crystal  system  theory  remark  O 1s core-level binding energy shift relative to the O average in the defect-free film [eV]
reduced-density amorphous InGaZnO4 (ρ = 4.75 g cm⁻³)  O atom (of a hydroxyl; neighbours Ga at 1.90 Å (which has 4 O), Zn at 2.07 Å (5 O), In at 2.52 Å (5 O); H at 0.972 Å; 0.97 Å from the defect) at interstitial H (charge -1; as a hydroxyl; nearest metals Ga at 2.5 Å, Zn at 2.5 Å, Ga at 2.9 Å, Zn at 2.9 Å and Zn at 3.2 Å)  LAK ΔSCF on r²SCAN geometries  a learned potential made the glass; metals trap two of the electrons, and in HSE06 such forms are almost never as stable as charge +1; includes a lasting rearrangement of the glass; without the cell's charged background, about 0.2 eV higher per unit of positive charge  1.58